DFT results

NaCa2YCl8 in P2/m; r2SCAN+rVV10; mean Na Bader volume 9.2 Å^3; mean Ca Bader volume 13.2 Å^3; mean Y Bader volume 14.0 Å^3; mean Cl Bader volume 34.1 Å^3
ordered Rb₀.₅Na₀.₅AuSe in #38; r2SCAN+rVV10; mean Rb Bader volume 26.5 Å^3; mean Na Bader volume 11.4 Å^3; mean Au Bader volume 31.4 Å^3; mean Se Bader volume 35.4 Å^3
FeRhAl2 in I4/mmm; r2SCAN meta-GGA; mean Fe Bader volume 15.4 Å^3; mean Rh Bader volume 24.7 Å^3; mean Al Bader volume 5.9 Å^3
ZrVAs in #139; r2SCAN meta-GGA; mean Zr Bader volume 15.4 Å^3; mean V Bader volume 12.5 Å^3; mean As Bader volume 22.5 Å^3
YNiSi₃ in #107; r2SCAN meta-GGA; mean Y Bader volume 14.6 Å^3; mean Ni Bader volume 15.2 Å^3; mean Si Bader volume 16.2 Å^3
C₁₂H₂₂B₁₂Cl₁₂N₄ in #2; r2SCAN+rVV10; mean C Bader volume 9.9 Å^3; mean H Bader volume 6.4 Å^3; mean B Bader volume 5.7 Å^3; mean N Bader volume 10.8 Å^3; mean Cl Bader volume 31.6 Å^3
NaPF₆ in #225; r2SCAN meta-GGA; mean Na Bader volume 8.2 Å^3; mean P Bader volume 2.1 Å^3; mean F Bader volume 15.4 Å^3
Mn2CrTaO6 in R3; r2SCAN+U; mean Mn Bader volume 10.2 Å^3; mean Cr Bader volume 7.7 Å^3; mean Ta Bader volume 8.9 Å^3; mean O Bader volume 12.1 Å^3
K₂AgPSe₄ in #70; r2SCAN+rVV10; mean K Bader volume 22.2 Å^3; mean Ag Bader volume 24.9 Å^3; mean P Bader volume 14.8 Å^3; mean Se Bader volume 36.3 Å^3
ZrNiCd in #63; r2SCAN meta-GGA; mean Zr Bader volume 14.9 Å^3; mean Ni Bader volume 16.2 Å^3; mean Cd Bader volume 22.6 Å^3
TbRh₃B₂ in #191; r2SCAN meta-GGA; mean Tb Bader volume 15.3 Å^3; mean Rh Bader volume 15.8 Å^3; mean B Bader volume 7.9 Å^3
Ni₆Pt₅ in #1; r2SCAN meta-GGA; mean Ni Bader volume 10.3 Å^3; mean Pt Bader volume 16.3 Å^3
LaNi2SnSb in P4/nmm; r2SCAN meta-GGA; mean La Bader volume 22.4 Å^3; mean Ni Bader volume 16.2 Å^3; mean Sn Bader volume 23.8 Å^3; mean Sb Bader volume 23.5 Å^3
Pd₂AgAu in #160; r2SCAN meta-GGA; mean Pd Bader volume 15.7 Å^3; mean Ag Bader volume 15.6 Å^3; mean Au Bader volume 17.4 Å^3
CsAuBr₂Cl₆ in #1; r2SCAN+rVV10; mean Cs Bader volume 38.0 Å^3; mean Au Bader volume 19.8 Å^3; mean Br Bader volume 33.5 Å^3; mean Cl Bader volume 29.7 Å^3
RbTcCl₆ in #166; r2SCAN+rVV10; mean Rb Bader volume 26.2 Å^3; mean Tc Bader volume 11.7 Å^3; mean Cl Bader volume 28.5 Å^3